{"formula": "GaH₂(C₂H₅) + AlH₃ → GaH₃ + AlH₂(C₂H₅) (gas-phase ligand exchange)", "xc": "collision-limit rate theory on CCSD(T)//ωB97X-D3(BJ)", "remark": "not checked against measurements; no saddle was found, and the real rate may be far lower; the pair may be trapped as a complex", "common logarithm of an upper bound on the second-order rate coefficient in cm³ molecule⁻¹ s⁻¹ at 100 °C in the infinite-pressure limit": -9.5, "common logarithm of an upper bound on the second-order rate coefficient in cm³ molecule⁻¹ s⁻¹ at 200 °C in the infinite-pressure limit": -9.5, "common logarithm of an upper bound on the second-order rate coefficient in cm³ molecule⁻¹ s⁻¹ at 300 °C in the infinite-pressure limit": -9.4, "common logarithm of an upper bound on the second-order rate coefficient in cm³ molecule⁻¹ s⁻¹ at 400 °C in the infinite-pressure limit": -9.4}
{"formula": "the gas-phase ligand exchange HfF4 + Al(N(CH3)2)3 → Hf(N(CH3)2)F3 + Al(N(CH3)2)2F", "xc": "collision theory for hard spheres 5 Å across", "remark": "not checked against measurements; no saddle was found, and the real rate may be far lower; the pair may be trapped as a complex", "common logarithm of an upper bound on the second-order rate coefficient in cm³ molecule⁻¹ s⁻¹ at 100 °C in the infinite-pressure limit": -9.7, "common logarithm of an upper bound on the second-order rate coefficient in cm³ molecule⁻¹ s⁻¹ at 200 °C in the infinite-pressure limit": -9.6, "common logarithm of an upper bound on the second-order rate coefficient in cm³ molecule⁻¹ s⁻¹ at 300 °C in the infinite-pressure limit": -9.6, "common logarithm of an upper bound on the second-order rate coefficient in cm³ molecule⁻¹ s⁻¹ at 400 °C in the infinite-pressure limit": -9.5}
{"formula": "WH₃Br₂ + BH₃ → WH₄Br + BH₂Br (gas-phase ligand exchange)", "xc": "collision-limit rate theory on ωB97M-V//ωB97X-D3(BJ)", "remark": "not checked against measurements; no saddle was found, and the real rate may be far lower; one step's saddle wasn't found in DFT; the pair may be trapped as a complex; strong spin-orbit coupling is left out", "common logarithm of an upper bound on the second-order rate coefficient in cm³ molecule⁻¹ s⁻¹ at 100 °C in the infinite-pressure limit": -17.8, "common logarithm of an upper bound on the second-order rate coefficient in cm³ molecule⁻¹ s⁻¹ at 200 °C in the infinite-pressure limit": -15.8, "common logarithm of an upper bound on the second-order rate coefficient in cm³ molecule⁻¹ s⁻¹ at 300 °C in the infinite-pressure limit": -14.4, "common logarithm of an upper bound on the second-order rate coefficient in cm³ molecule⁻¹ s⁻¹ at 400 °C in the infinite-pressure limit": -13.5}
{"formula": "gas-phase reaction Sc(CH₃O)₂Cl + CH₃OH → Sc(CH₃O)₃ + HCl", "xc": "collision-limit rate theory on CCSD(T)//ωB97X-D3(BJ)", "remark": "the same calculation in ωB97M-V missed its lab check on rates; no saddle was found, and the real rate may be far lower", "common logarithm of an upper bound on the second-order rate coefficient in cm³ molecule⁻¹ s⁻¹ at 100 °C in the infinite-pressure limit": -15.8, "common logarithm of an upper bound on the second-order rate coefficient in cm³ molecule⁻¹ s⁻¹ at 200 °C in the infinite-pressure limit": -14.6, "common logarithm of an upper bound on the second-order rate coefficient in cm³ molecule⁻¹ s⁻¹ at 300 °C in the infinite-pressure limit": -13.8, "common logarithm of an upper bound on the second-order rate coefficient in cm³ molecule⁻¹ s⁻¹ at 400 °C in the infinite-pressure limit": -13.2}
{"formula": "gas-phase protolysis Ni(acac)2 + HN(CH3)2 → Ni(N(CH3)2)(acac) + Hacac", "case": "Hacac: acetylacetone (enol), acac: acetylacetonate", "xc": "collision-limit rate theory on r²SCAN-D4//ωB97X-D3(BJ)", "remark": "the same calculation in ωB97M-V missed its lab check on rates; no saddle was found, and the real rate may be far lower; a ground state's spin is unsure", "common logarithm of an upper bound on the second-order rate coefficient in cm³ molecule⁻¹ s⁻¹ at 100 °C in the infinite-pressure limit": -21.9, "common logarithm of an upper bound on the second-order rate coefficient in cm³ molecule⁻¹ s⁻¹ at 200 °C in the infinite-pressure limit": -19.0, "common logarithm of an upper bound on the second-order rate coefficient in cm³ molecule⁻¹ s⁻¹ at 300 °C in the infinite-pressure limit": -17.1, "common logarithm of an upper bound on the second-order rate coefficient in cm³ molecule⁻¹ s⁻¹ at 400 °C in the infinite-pressure limit": -15.8}
{"formula": "gas-phase reaction NiCl₂ + CH₃CH(CH₃)OH → Ni(CH₃CH(CH₃)O)Cl + HCl", "xc": "collision-limit rate theory on CCSD(T)//ωB97X-D3(BJ)", "remark": "the same calculation in ωB97M-V missed its lab check on rates; no saddle was found, and the real rate may be far lower; a large T1 diagnostic", "common logarithm of an upper bound on the second-order rate coefficient in cm³ molecule⁻¹ s⁻¹ at 100 °C in the infinite-pressure limit": -16.0, "common logarithm of an upper bound on the second-order rate coefficient in cm³ molecule⁻¹ s⁻¹ at 200 °C in the infinite-pressure limit": -14.6, "common logarithm of an upper bound on the second-order rate coefficient in cm³ molecule⁻¹ s⁻¹ at 300 °C in the infinite-pressure limit": -13.6, "common logarithm of an upper bound on the second-order rate coefficient in cm³ molecule⁻¹ s⁻¹ at 400 °C in the infinite-pressure limit": -13.0}
{"formula": "gas-phase abstraction Si(CH3)3(N(CH3)2) + F → Si(CH2)(CH3)2(N(CH3)2) + HF", "xc": "collision theory for hard spheres 5 Å across", "remark": "not checked against measurements; no saddle was found, and the real rate may be far lower", "common logarithm of an upper bound on the second-order rate coefficient in cm³ molecule⁻¹ s⁻¹ at 100 °C in the infinite-pressure limit": -9.3, "common logarithm of an upper bound on the second-order rate coefficient in cm³ molecule⁻¹ s⁻¹ at 200 °C in the infinite-pressure limit": -9.2, "common logarithm of an upper bound on the second-order rate coefficient in cm³ molecule⁻¹ s⁻¹ at 300 °C in the infinite-pressure limit": -9.2, "common logarithm of an upper bound on the second-order rate coefficient in cm³ molecule⁻¹ s⁻¹ at 400 °C in the infinite-pressure limit": -9.1}
{"formula": "the gas-phase oxidative addition RuH2(PF3)3 + HI → RuH3I(PF3)3", "xc": "collision theory for hard spheres 5 Å across", "remark": "not checked against measurements; no saddle was found, and the real rate may be far lower; the pair may lose H2 instead; one step's saddle wasn't found in DFT; may be far slower at low pressure", "common logarithm of an upper bound on the second-order rate coefficient in cm³ molecule⁻¹ s⁻¹ at 100 °C in the infinite-pressure limit": -9.6, "common logarithm of an upper bound on the second-order rate coefficient in cm³ molecule⁻¹ s⁻¹ at 200 °C in the infinite-pressure limit": -9.6, "common logarithm of an upper bound on the second-order rate coefficient in cm³ molecule⁻¹ s⁻¹ at 300 °C in the infinite-pressure limit": -9.6, "common logarithm of an upper bound on the second-order rate coefficient in cm³ molecule⁻¹ s⁻¹ at 400 °C in the infinite-pressure limit": -9.5}
{"formula": "the gas-phase protolysis Al(CH3O)Cl2 + CH3OH → Al(CH3O)2Cl + HCl", "xc": "collision-limit rate theory on CCSD(T)//ωB97X-D3(BJ)", "remark": "the same calculation in ωB97M-V missed its lab check on rates; no saddle was found, and the real rate may be far lower; the pair may be trapped as a complex", "common logarithm of an upper bound on the second-order rate coefficient in cm³ molecule⁻¹ s⁻¹ at 100 °C in the infinite-pressure limit": -13.3, "common logarithm of an upper bound on the second-order rate coefficient in cm³ molecule⁻¹ s⁻¹ at 200 °C in the infinite-pressure limit": -12.7, "common logarithm of an upper bound on the second-order rate coefficient in cm³ molecule⁻¹ s⁻¹ at 300 °C in the infinite-pressure limit": -12.3, "common logarithm of an upper bound on the second-order rate coefficient in cm³ molecule⁻¹ s⁻¹ at 400 °C in the infinite-pressure limit": -12.1}
{"formula": "gas-phase reaction Zr(NH₂)₂Cl₂ + NH₃ → Zr(NH₂)₃Cl + HCl", "xc": "collision-limit rate theory on CCSD(T)//ωB97X-D3(BJ)", "remark": "the same calculation in ωB97M-V missed its lab check on rates; no saddle was found, and the real rate may be far lower", "common logarithm of an upper bound on the second-order rate coefficient in cm³ molecule⁻¹ s⁻¹ at 100 °C in the infinite-pressure limit": -22.7, "common logarithm of an upper bound on the second-order rate coefficient in cm³ molecule⁻¹ s⁻¹ at 200 °C in the infinite-pressure limit": -19.9, "common logarithm of an upper bound on the second-order rate coefficient in cm³ molecule⁻¹ s⁻¹ at 300 °C in the infinite-pressure limit": -18.0, "common logarithm of an upper bound on the second-order rate coefficient in cm³ molecule⁻¹ s⁻¹ at 400 °C in the infinite-pressure limit": -16.6}
{"formula": "the gas-phase ligand exchange HfH2F2 + BH3 → HfH3F + BH2F", "xc": "collision-limit rate theory on r²SCAN-D4//ωB97X-D3(BJ)", "remark": "not checked against measurements; no saddle was found, and the real rate may be far lower; the pair may be trapped as a complex", "common logarithm of an upper bound on the second-order rate coefficient in cm³ molecule⁻¹ s⁻¹ at 100 °C in the infinite-pressure limit": -22.6, "common logarithm of an upper bound on the second-order rate coefficient in cm³ molecule⁻¹ s⁻¹ at 200 °C in the infinite-pressure limit": -19.7, "common logarithm of an upper bound on the second-order rate coefficient in cm³ molecule⁻¹ s⁻¹ at 300 °C in the infinite-pressure limit": -17.8, "common logarithm of an upper bound on the second-order rate coefficient in cm³ molecule⁻¹ s⁻¹ at 400 °C in the infinite-pressure limit": -16.4}
{"formula": "the gas-phase ligand exchange Ti(CH3)2F2 + Al(CH3)3 → Ti(CH3)3F + Al(CH3)2F", "xc": "collision-limit rate theory on CCSD(T)//ωB97X-D3(BJ)", "remark": "not checked against measurements; no saddle was found, and the real rate may be far lower", "common logarithm of an upper bound on the second-order rate coefficient in cm³ molecule⁻¹ s⁻¹ at 100 °C in the infinite-pressure limit": -10.9, "common logarithm of an upper bound on the second-order rate coefficient in cm³ molecule⁻¹ s⁻¹ at 200 °C in the infinite-pressure limit": -10.4, "common logarithm of an upper bound on the second-order rate coefficient in cm³ molecule⁻¹ s⁻¹ at 300 °C in the infinite-pressure limit": -10.1, "common logarithm of an upper bound on the second-order rate coefficient in cm³ molecule⁻¹ s⁻¹ at 400 °C in the infinite-pressure limit": -9.9}
{"formula": "the gas-phase protolysis HfHI3 + H2 → HfH2I2 + HI", "xc": "collision-limit rate theory on r²SCAN-D4//ωB97X-D3(BJ)", "remark": "the same calculation in ωB97M-V missed its lab check on rates; no saddle was found, and the real rate may be far lower", "common logarithm of an upper bound on the second-order rate coefficient in cm³ molecule⁻¹ s⁻¹ at 100 °C in the infinite-pressure limit": -34.7, "common logarithm of an upper bound on the second-order rate coefficient in cm³ molecule⁻¹ s⁻¹ at 200 °C in the infinite-pressure limit": -28.8, "common logarithm of an upper bound on the second-order rate coefficient in cm³ molecule⁻¹ s⁻¹ at 300 °C in the infinite-pressure limit": -25.0, "common logarithm of an upper bound on the second-order rate coefficient in cm³ molecule⁻¹ s⁻¹ at 400 °C in the infinite-pressure limit": -22.4}
{"formula": "protonolysis channel of the gas-phase ScBr₃ + (CH₃)₃CNH₂ reaction leading to Sc((CH₃)₃CNH)Br₂ + HBr", "xc": "collision-limit rate theory on ωB97M-V//ωB97X-D3(BJ)", "remark": "this method missed its lab check on rates; no saddle was found, and the real rate may be far lower; the pair may be trapped as a complex", "common logarithm of an upper bound on the second-order rate coefficient in cm³ molecule⁻¹ s⁻¹ at 100 °C in the infinite-pressure limit": -21.9, "common logarithm of an upper bound on the second-order rate coefficient in cm³ molecule⁻¹ s⁻¹ at 200 °C in the infinite-pressure limit": -19.5, "common logarithm of an upper bound on the second-order rate coefficient in cm³ molecule⁻¹ s⁻¹ at 300 °C in the infinite-pressure limit": -18.0, "common logarithm of an upper bound on the second-order rate coefficient in cm³ molecule⁻¹ s⁻¹ at 400 °C in the infinite-pressure limit": -16.9}
{"formula": "the gas-phase protolysis Co(tmeda)Cl2 + HN(CH3)2 → Co(N(CH3)2)(tmeda)Cl + HCl", "case": "tmeda: tetramethylethylenediamine", "xc": "collision-limit rate theory on PBE0-D3(BJ)//ωB97X-D3(BJ)", "remark": "the same calculation in ωB97M-V missed its lab check on rates; no saddle was found, and the real rate may be far lower", "common logarithm of an upper bound on the second-order rate coefficient in cm³ molecule⁻¹ s⁻¹ at 100 °C in the infinite-pressure limit": -29.2, "common logarithm of an upper bound on the second-order rate coefficient in cm³ molecule⁻¹ s⁻¹ at 200 °C in the infinite-pressure limit": -25.3, "common logarithm of an upper bound on the second-order rate coefficient in cm³ molecule⁻¹ s⁻¹ at 300 °C in the infinite-pressure limit": -22.7, "common logarithm of an upper bound on the second-order rate coefficient in cm³ molecule⁻¹ s⁻¹ at 400 °C in the infinite-pressure limit": -20.8}
{"formula": "gas-phase reaction TiH₃Cl + H₂ → TiH₄ + HCl", "xc": "collision-limit rate theory on PW6B95-D3(BJ)//ωB97X-D3(BJ)", "remark": "the same calculation in ωB97M-V missed its lab check on rates; no saddle was found, and the real rate may be far lower", "common logarithm of an upper bound on the second-order rate coefficient in cm³ molecule⁻¹ s⁻¹ at 100 °C in the infinite-pressure limit": -37.7, "common logarithm of an upper bound on the second-order rate coefficient in cm³ molecule⁻¹ s⁻¹ at 200 °C in the infinite-pressure limit": -31.6, "common logarithm of an upper bound on the second-order rate coefficient in cm³ molecule⁻¹ s⁻¹ at 300 °C in the infinite-pressure limit": -27.6, "common logarithm of an upper bound on the second-order rate coefficient in cm³ molecule⁻¹ s⁻¹ at 400 °C in the infinite-pressure limit": -24.8}